DFT results

Q: What does DFT (PBEsol) give for LaRuIrB2 (I-4m2) (remark: without LO-TO splitting)?
A: The highest zone-center phonon frequency is 596 cm⁻¹.

Q: What does DFT (PBEsol) give for Pd8GaTe2 (P-1) (remark: doubtful: it relaxed to a cell whose proportions differ from the given one's by over 8%; without LO-TO splitting)?
A: The highest zone-center phonon frequency is 231 cm⁻¹.

Q: What does MEAM (force field) give for Pd4Cu5 (Immm, No. 71) (remark: without LO-TO splitting)?
A: The highest zone-center phonon frequency is 205 cm⁻¹.

Task: estimate the PET-OMat-S (machine-learned potential) result for Mg6Si2N (Fm-3m, No. 225) (remark: without LO-TO splitting).
Answer: highest zone-center phonon frequency 521 cm⁻¹

Q: What does DFT (PBEsol) give for V2Fe (P-3m1, No. 164) (remark: without LO-TO splitting)?
A: The highest zone-center phonon frequency is 317 cm⁻¹.

Q: What does PET-OMat-S (machine-learned potential) give for ordered LaP0.2As0.8 (Immm, No. 71) (remark: without LO-TO splitting)?
A: The highest zone-center phonon frequency is 224 cm⁻¹.

Task: estimate the PET-OMat-S (machine-learned potential) result for Ga2BP3 (Cm, No. 8) (remark: without LO-TO splitting).
Answer: highest zone-center phonon frequency 659 cm⁻¹

Q: What does DFT (PBEsol) give for ScNi5Al4 (P4/mmm, No. 123) (remark: without LO-TO splitting)?
A: The highest zone-center phonon frequency is 373 cm⁻¹.

Q: What does DFT (PBEsol) give for RuSnSe (P2_1/c, No. 14) (remark: without LO-TO splitting)?
A: The highest zone-center phonon frequency is 282 cm⁻¹.

Q: What does DFT (PBEsol) give for ordered In0.5Ga0.5BAs2 (P1, No. 1) (remark: doubtful: it relaxed to a cell whose proportions differ from the given one's by over 8%; without LO-TO splitting)?
A: The highest zone-center phonon frequency is 616 cm⁻¹.

Task: estimate the PET-OMat-S (machine-learned potential) result for Mn5FeCo6 (Cmmm, No. 65) (remark: without LO-TO splitting).
Answer: highest zone-center phonon frequency 302 cm⁻¹

Task: estimate the DFT (PBEsol) result for NbCrGaC (P6_3mc, No. 186) (remark: without LO-TO splitting).
Answer: highest zone-center phonon frequency 676 cm⁻¹

Task: estimate the MACE-MPA-0+D3(BJ) (machine-learned potential) result for In3Al2NP4 (Cm) (remark: without LO-TO splitting).
Answer: highest zone-center phonon frequency 605 cm⁻¹

Task: estimate the SevenNet-0+D3(BJ) (machine-learned potential) result for LaH2I (R-3m) (remark: without LO-TO splitting).
Answer: highest zone-center phonon frequency 965 cm⁻¹

Task: estimate the PET-OMat-S (machine-learned potential) result for Sr5Zn2 (C2/c, No. 15) (remark: without LO-TO splitting).
Answer: highest zone-center phonon frequency 116 cm⁻¹

Q: What does DFT (LDA) give for Ir2In3 (P-3m1, No. 164) (remark: without LO-TO splitting)?
A: The highest zone-center phonon frequency is 206 cm⁻¹.